First-principles data

When HgBe3S3Te [P3m1, No. 156] is calculated with GGA-PBEsol, the formation energy is -0.5 eV/atom.